Simulation summary

orthorhombic ZnCa (space group Cmcm, #63) / r²SCAN+rVV10, from the Fermi surface / average unscreened plasma frequency 5.05 eV
rhombohedral In3CuTl2Se6 (space group R3m, #160) / r²SCAN / magnetic moment 0.00 Bohr magnetons per atom